hexagonal La2O3 [P-3m1], Si on La's site next to Sr on La's site, charge +1, spin 1/2, about C1 symmetry, nucleus: O with 1 Si at 1.65 Å and 2 La at 2.62 to 2.73 Å, 2.8 Å from the atom with the most spin; r2SCAN on HSE06 geometries (remark: a lower, rearranged state exists; in a test radical the isotropic part was over 25% off the all-electron value); isotropic hyperfine parameter a for ¹⁷O: -15.7 MHz; ¹⁷O anisotropic HFCC A_aniso (A∥ = A_iso + 2A_aniso): -12.9 MHz